First-principles data

formula; symmetry; theory; magnetic moment [μB per atom]
Na6Cu3MnTi2O12; C2/m; r2SCAN+U; 0.00